{"formula": "monoclinic HfO2", "case": "pair made of yttrium at the hafnium position and sulfur at the oxygen position, lowest-energy configuration for each charge state", "xc": "DD-r2SCAN", "remark": "not checked against measurements", "P_min (q = +1, E_F at VBM), lowest principal value of the elastic dipole tensor P_ij (P > 0 for expansion) [eV]": 15.6, "intermediate principal value of the elastic dipole tensor (positive = expansive) for charge state +1, Fermi level at the VBM [eV]": 22.0, "largest eigenvalue of the defect force-dipole tensor at charge +1, with the Fermi level at the valence band edge (positive when the defect expands the lattice) [eV]": 29.2}
{"formula": "wurtzite BeO", "sg": "P63mc, No. 186", "case": "pair made of boron at the beryllium position and boron at the beryllium position, lowest-energy configuration for each charge state", "xc": "HSE06", "remark": "the pair may not be bound; not checked against measurements", "P_min (q = +2, E_F at VBM), lowest principal value of the elastic dipole tensor P_ij (P > 0 for expansion) [eV]": -9.0, "intermediate principal value of the elastic dipole tensor (positive = expansive) for charge state +2, Fermi level at the VBM [eV]": -8.8, "largest eigenvalue of the defect force-dipole tensor at charge +2, with the Fermi level at the valence band edge (positive when the defect expands the lattice) [eV]": 2.8}
{"formula": "tetragonal ZrSiO4", "sg": "I41/amd, No. 141", "case": "calcium interstitial, lowest-energy structure on the migration pathway", "xc": "HSE06", "remark": "not checked against measurements", "P_min (q = +2, E_F at VBM), lowest principal value of the elastic dipole tensor P_ij (P > 0 for expansion) [eV]": 10.0, "intermediate principal value of the elastic dipole tensor (positive = expansive) for charge state +2, Fermi level at the VBM [eV]": 24.7, "largest eigenvalue of the defect force-dipole tensor at charge +2, with the Fermi level at the valence band edge (positive when the defect expands the lattice) [eV]": 30.4}
{"formula": "hexagonal La2O3", "sg": "P-3m1, No. 164", "case": "pair made of zirconium at the lanthanum position and nitrogen at the oxygen position, lowest-energy configuration for each charge state", "xc": "DD-r2SCAN", "remark": "not checked against measurements", "P_min (q = -2, E_F at VBM), lowest principal value of the elastic dipole tensor P_ij (P > 0 for expansion) [eV]": -3.0, "intermediate principal value of the elastic dipole tensor (positive = expansive) for charge state -2, Fermi level at the VBM [eV]": 3.4, "largest eigenvalue of the defect force-dipole tensor at charge -2, with the Fermi level at the valence band edge (positive when the defect expands the lattice) [eV]": 5.6}
{"formula": "4H-SiC", "sg": "P63mc, No. 186", "case": "pair made of sulfur at the carbon position and nitrogen at the carbon position, lowest-energy configuration for each charge state", "xc": "HSE06", "remark": "the pair may not be bound; not checked against measurements", "P_min (q = +2, E_F at VBM), lowest principal value of the elastic dipole tensor P_ij (P > 0 for expansion) [eV]": 5.1, "intermediate principal value of the elastic dipole tensor (positive = expansive) for charge state +2, Fermi level at the VBM [eV]": 13.2, "largest eigenvalue of the defect force-dipole tensor at charge +2, with the Fermi level at the valence band edge (positive when the defect expands the lattice) [eV]": 15.1}
{"formula": "α-quartz SiO2", "sg": "P3221", "case": "Al on Si's site next to interstitial F, in its lowest form at each charge", "xc": "HSE06", "remark": "the pair may not be bound; not checked against measurements", "P_min (q = -2, E_F at VBM), lowest principal value of the elastic dipole tensor P_ij (P > 0 for expansion) [eV]": 5.1, "intermediate principal value of the elastic dipole tensor (positive = expansive) for charge state -2, Fermi level at the VBM [eV]": 6.5, "largest eigenvalue of the defect force-dipole tensor at charge -2, with the Fermi level at the valence band edge (positive when the defect expands the lattice) [eV]": 11.9}
{"formula": "cubic BN", "sg": "F-43m, No. 216", "case": "pair made of the boron vacancy and tin at the boron position, lowest-energy structure on the migration pathway", "xc": "r²SCAN", "remark": "not checked against measurements", "P_min (q = -2, E_F at VBM), lowest principal value of the elastic dipole tensor P_ij (P > 0 for expansion) [eV]": 19.0, "intermediate principal value of the elastic dipole tensor (positive = expansive) for charge state -2, Fermi level at the VBM [eV]": 47.4, "largest eigenvalue of the defect force-dipole tensor at charge -2, with the Fermi level at the valence band edge (positive when the defect expands the lattice) [eV]": 58.4}
{"formula": "InP (indium phosphide)", "case": "pair made of silicon at the indium position and carbon at the phosphorus position, lowest-energy configuration for each charge state", "xc": "r²SCAN", "lowest eigenvalue of the elastic dipole tensor in charge state 0 (positive for lattice expansion) [eV]": -19.8, "intermediate principal elastic dipole component, charge 0 (sign convention: positive = expansive) [eV]": -17.1, "elastic dipole tensor, max. principal value (q = 0, > 0 for expansion) [eV]": -17.1}
{"formula": "theta-Al2O3", "sg": "C2/m", "case": "F on O's site next to F on O's site, in its lowest form at each charge", "xc": "r²SCAN", "remark": "the supercell may bias an open shell's anisotropy; not checked against measurements", "P_min (q = -1, E_F at VBM), lowest principal value of the elastic dipole tensor P_ij (P > 0 for expansion) [eV]": 2.5, "intermediate principal value of the elastic dipole tensor (positive = expansive) for charge state -1, Fermi level at the VBM [eV]": 9.8, "largest eigenvalue of the defect force-dipole tensor at charge -1, with the Fermi level at the valence band edge (positive when the defect expands the lattice) [eV]": 23.7}
{"formula": "MgO (magnesium oxide)", "case": "pair made of fluorine at the oxygen position and aluminum at the magnesium position, lowest-energy configuration for each charge state", "xc": "r²SCAN", "remark": "the pair may not be bound; not checked against measurements", "P_min (q = +2, E_F at VBM), lowest principal value of the elastic dipole tensor P_ij (P > 0 for expansion) [eV]": 0.8, "intermediate principal value of the elastic dipole tensor (positive = expansive) for charge state +2, Fermi level at the VBM [eV]": 0.8, "largest eigenvalue of the defect force-dipole tensor at charge +2, with the Fermi level at the valence band edge (positive when the defect expands the lattice) [eV]": 2.7}
{"formula": "β-Si3N4", "case": "pair made of carbon at the silicon position and aluminum at the silicon position, lowest-energy configuration for each charge state", "xc": "HSE06", "remark": "the pair may not be bound; the supercell may bias an open shell's anisotropy; not checked against measurements", "P_min (q = -2, E_F at VBM), lowest principal value of the elastic dipole tensor P_ij (P > 0 for expansion) [eV]": -6.9, "intermediate principal value of the elastic dipole tensor (positive = expansive) for charge state -2, Fermi level at the VBM [eV]": -1.6, "largest eigenvalue of the defect force-dipole tensor at charge -2, with the Fermi level at the valence band edge (positive when the defect expands the lattice) [eV]": 15.9}
{"formula": "wurtzite GaN", "sg": "P63mc", "case": "Be on Ga's site next to F on N's site, in its lowest form at each charge", "xc": "DD-r2SCAN", "remark": "not checked against measurements", "P_min (q = -1, E_F at VBM), lowest principal value of the elastic dipole tensor P_ij (P > 0 for expansion) [eV]": -13.8, "intermediate principal value of the elastic dipole tensor (positive = expansive) for charge state -1, Fermi level at the VBM [eV]": -1.4, "largest eigenvalue of the defect force-dipole tensor at charge -1, with the Fermi level at the valence band edge (positive when the defect expands the lattice) [eV]": 7.3}
{"formula": "monoclinic ZrO2", "sg": "P21/c", "case": "F on O's site next to Ga on Zr's site, in its lowest form at each charge", "xc": "HSE06", "remark": "not checked against measurements", "lowest eigenvalue of the elastic dipole tensor in charge state 0 (positive for lattice expansion) [eV]": -6.9, "intermediate principal elastic dipole component, charge 0 (sign convention: positive = expansive) [eV]": -2.1, "elastic dipole tensor, max. principal value (q = 0, > 0 for expansion) [eV]": 2.2}
{"formula": "Si", "case": "pair made of a substitutional nitrogen atom and a substitutional gold atom, lowest-energy configuration for each charge state", "xc": "DD-r2SCAN", "P_min (q = -1, E_F at VBM), lowest principal value of the elastic dipole tensor P_ij (P > 0 for expansion) [eV]": -18.4, "intermediate principal value of the elastic dipole tensor (positive = expansive) for charge state -1, Fermi level at the VBM [eV]": -9.7, "largest eigenvalue of the defect force-dipole tensor at charge -1, with the Fermi level at the valence band edge (positive when the defect expands the lattice) [eV]": -4.8}
{"formula": "zinc-blende GaAs", "sg": "F-43m", "case": "Ga on As's site next to N on As's site, in its lowest form at each charge", "xc": "DD-r2SCAN", "P_min (q = -2, E_F at VBM), lowest principal value of the elastic dipole tensor P_ij (P > 0 for expansion) [eV]": -12.0, "intermediate principal value of the elastic dipole tensor (positive = expansive) for charge state -2, Fermi level at the VBM [eV]": -10.6, "largest eigenvalue of the defect force-dipole tensor at charge -2, with the Fermi level at the valence band edge (positive when the defect expands the lattice) [eV]": -10.0}
{"formula": "beta-Ga2O3", "sg": "C2/m, No. 12", "case": "pair made of magnesium at the gallium position and beryllium at the gallium position, lowest-energy configuration for each charge state", "xc": "HSE06", "remark": "the pair may not be bound; not checked against measurements", "P_min (q = -2, E_F at VBM), lowest principal value of the elastic dipole tensor P_ij (P > 0 for expansion) [eV]": -5.1, "intermediate principal value of the elastic dipole tensor (positive = expansive) for charge state -2, Fermi level at the VBM [eV]": -4.1, "largest eigenvalue of the defect force-dipole tensor at charge -2, with the Fermi level at the valence band edge (positive when the defect expands the lattice) [eV]": -2.0}
{"formula": "wurtzite ZnO", "sg": "P63mc", "case": "Be on Zn's site next to a vacancy of Zn, in the lowest form on its migration path", "xc": "HSE06", "remark": "a rival form or path lies close; not checked against measurements", "P_min (q = -2, E_F at VBM), lowest principal value of the elastic dipole tensor P_ij (P > 0 for expansion) [eV]": -10.9, "intermediate principal value of the elastic dipole tensor (positive = expansive) for charge state -2, Fermi level at the VBM [eV]": -10.2, "largest eigenvalue of the defect force-dipole tensor at charge -2, with the Fermi level at the valence band edge (positive when the defect expands the lattice) [eV]": -7.6}
{"formula": "tetragonal HfSiO4", "sg": "I41/amd, No. 141", "case": "pair made of lanthanum at the hafnium position and boron at the silicon position, lowest-energy configuration for each charge state", "xc": "DD-r2SCAN", "remark": "the pair may not be bound; not checked against measurements", "P_min (q = -2, E_F at VBM), lowest principal value of the elastic dipole tensor P_ij (P > 0 for expansion) [eV]": 16.1, "intermediate principal value of the elastic dipole tensor (positive = expansive) for charge state -2, Fermi level at the VBM [eV]": 19.0, "largest eigenvalue of the defect force-dipole tensor at charge -2, with the Fermi level at the valence band edge (positive when the defect expands the lattice) [eV]": 19.4}
{"formula": "rhombohedral perovskite AlLaO3", "case": "palladium interstitial, lowest-energy structure on the migration pathway", "xc": "r²SCAN", "remark": "rough, as the host's stress is far from linear; depends on the cell's size; not checked against measurements", "P_min (q = +2, E_F at VBM), lowest principal value of the elastic dipole tensor P_ij (P > 0 for expansion) [eV]": 19.6, "intermediate principal value of the elastic dipole tensor (positive = expansive) for charge state +2, Fermi level at the VBM [eV]": 21.8, "largest eigenvalue of the defect force-dipole tensor at charge +2, with the Fermi level at the valence band edge (positive when the defect expands the lattice) [eV]": 39.0}